Simulation summary

According to r2SCAN on HSE06 geometries, C on O's site next to La on Zr's site in HfZrO4 (Pc) (polar orthorhombic phase, Hf and Zr in alternate (001) planes, charge 0, spin 1/2, on the O site with 1 Hf and 2 Zr at a mean 2.11 Å, about C1 symmetry, nucleus: O with 1 C at 1.44 Å, 2 Hf at 2.28 to 2.37 Å and 2 Zr at 2.37 to 2.38 Å, 1.44 Å from the atom with the most spin) (remark: in a test radical the isotropic part was over 25% off the all-electron value) has an isotropic ¹⁷O hyperfine coupling a of -21.4 MHz and an axial ¹⁷O hyperfine coupling b (A∥ = a + 2b) of -14.1 MHz.

At the DD-PBE0 on HSE06 geometries level, the Zr$_{\mathrm{Hf}}$-Ti$_{\mathrm{Hf}}$ associate in ferroelectric orthorhombic hafnium(IV) oxide (charge -2, spin 1, about C1 symmetry, nucleus: O with 1 Zr at 2.03 Å, 1 Hf at 2.04 Å and 1 Ti at 2.15 Å, 2.15 Å from the atom with the most spin) (remark: the electron may be partly the host's own) shows an isotropic ¹⁷O hyperfine coupling a of 3.68 MHz, an axial ¹⁷O hyperfine coupling b (A∥ = a + 2b) of -0.28 MHz and a net spin on the atom (in its Voronoi cell) of 0.033 electrons.

At the DD-PBE0 on HSE06 geometries level, F on O's site next to a vacancy of O in theta-Al2O3 (C2/m) (charge 0, spin 1/2, on the O site with 3 Al at a mean 1.83 Å and the O site with 3 Al at a mean 1.79 Å, about C1 symmetry, nucleus: O with 4 Al at 1.84 to 2.00 Å, 3.21 Å from the atom with the most spin) shows an isotropic ¹⁷O hyperfine coupling a of -33.5 MHz, an axial ¹⁷O hyperfine coupling b (A∥ = a + 2b) of -3.37 MHz, a quadrupole coupling eQVzz/h of ¹⁷O of -0.72 MHz and a net spin on the atom (in its Voronoi cell) of 0.026 electrons.

At the HSE06 hybrid DFT level, the Na$_{\mathrm{Mg}}$-B$_{\mathrm{Mg}}$ associate in MgO (magnesium monoxide) (Fm$\bar{3}$m) (charge +1, spin 1/2, about C1 symmetry, nucleus: O with 4 Mg at 2.02 to 2.15 Å and 1 Na at 2.27 Å, with the most spin) shows an isotropic ¹⁷O hyperfine coupling a of -36.9 MHz, an axial ¹⁷O hyperfine coupling b (A∥ = a + 2b) of -116 MHz, a quadrupole coupling eQVzz/h of ¹⁷O of -14.9 MHz, a field-gradient asymmetry η of 0.09, a net spin on the atom (in its Voronoi cell) of 0.778 electrons and a net s spin on the atom (in its PAW sphere) of 0.010 electrons.

At the r2SCAN on HSE06 geometries level, the Si$_{\mathrm{Zr}}$-C$_{\mathrm{O}}$ associate in monoclinic zirconium(IV) oxide (charge +1, spin 1/2, on the O site with 4 Zr at a mean 2.21 Å, about C1 symmetry, nucleus: O with 1 C at 1.43 Å and 3 Zr at 2.14 to 2.41 Å, 1.43 Å from the atom with the most spin) (remark: this charge is never the stable one; in a test radical the isotropic part was over 25% off the all-electron value) shows an isotropic ¹⁷O hyperfine coupling a of -26.6 MHz and an axial ¹⁷O hyperfine coupling b (A∥ = a + 2b) of -18.9 MHz.